{"formula": "Hf2Co3Al", "sg": "P63/mmc", "case": "(10-10) surface, 4.3 Å film", "xc": "r2SCAN", "remark": "doubtful: the cells may be in different spin or electronic states, so their differences needn't come from the stated change", "electronic density of states near the Fermi level (within about 0.2 eV) [states/eV per atom]": 1.056}
{"formula": "HfZr2Rh2NiAl3", "sg": "Amm2", "case": "(010) surface, 12.1 Å film", "xc": "HSE06", "electronic density of states near the Fermi level (within about 0.2 eV) [states/eV per atom]": 0.471}
{"formula": "ZrPdSi", "sg": "P-62m", "case": "(10-10) surface, 11.4 Å film", "xc": "r²SCAN+SOC", "electronic density of states near the Fermi level (within about 0.2 eV) [states/eV per atom]": 0.568}
{"formula": "Au2GaSn2", "sg": "Cmc2_1", "case": "(010) surface, 13.0 Å film", "xc": "MGGAC", "electronic density of states near the Fermi level (within about 0.2 eV) [states/eV per atom]": 0.300}